Computed values

* Hg3O6S in #152: r²SCAN+rVV10 average Bader volume of Hg 19.6 Å3, average Bader volume of S 3.6 Å3, average Bader volume of O 13.6 Å3
* sodium gallium sulfide Na3GaS3 in #14: r2SCAN average Bader volume of Na 9.9 Å3, average Bader volume of Ga 12.1 Å3, average Bader volume of S 38.2 Å3